When a recoiling N atom in AlN in P63mc (wurtzite structure, bonded to 4 Al, 192-atom cell at 0 K, kicked about 3° off the line of one of its bonds, away from that neighbour, 68° from pointing at a bonded neighbour, 106° from the c axis, on a line that passes 1.4 Å from the N atom 4.1 Å ahead, one trajectory after a recoil of 22.6 eV) is calculated with r2SCAN molecular dynamics, the time of maximum E_pot is 86.1 fs, the distance of the primary knock-on atom (PKA) from its initial position when the potential energy is highest is 4.96 Å, the closest approach between any two aluminum atoms in the cell is 2.74 Å, the d_min(Al–N) reached in the cell is 1.57 Å and the closest approach between any two nitrogen atoms in the cell is 1.31 Å.